Calculations on the reaction C₂F₃Br(g) → CFBr(g) + CF₂(g) (parent molecule: bromotrifluoroethylene) with PBE0-D3(BJ)//ωB97X-D3(BJ) (remark: not checked against measurements) yield a bond dissociation energy at 0 K of 3.88 eV.
With rev-vdW-DF2//r2SCAN+rVV10, we obtain for H2 adsorbed on a full inhibitor layer of hexafluoroacetylacetone (enol) (bound by Hhfac → C5HO2F6* + ½ H2; 2.5 per nm²) on bare Ru(0001) (1.57 nm² cell) (remark: r2SCAN+rVV10 missed its lab check on layers' densities and losses; the adsorbed molecule has a nearly broken bond) a molecular adsorption energy (negative if bound) of -0.22 eV.